At the r2SCAN+U+rVV10 level, Rb₄CrBr₆ (P4/mnc) shows a volume of 33.9 Å³/atom.

At the r2SCAN level, Hf₂Ti₄Au₃C₃ (C2/c) shows an electrons per atom (filled shells, C 2p) of 3.4 and a band centre from the Fermi level (filled shells, C 2p) of -3.45 eV.

At the r2SCAN+U level, Li₃MnSb₄O₁₂ (P1) shows a states at the Fermi level of 0.068 per eV per atom.

According to r2SCAN+rVV10, C₂₂H₂₀Mn₂N₄O₁₂P₂ (P1̄) has an electrons per atom (filled shells, C 2p) of 2.5, a band centre from the valence band top (filled shells, C 2p) of -6.18 eV, an electrons per atom (filled shells, P 3p) of 1.1, a band centre from the valence band top (filled shells, P 3p) of -7.42 eV, an electrons per atom (filled shells, O 2p) of 4.9 and a band centre from the valence band top (filled shells, O 2p) of -5.11 eV.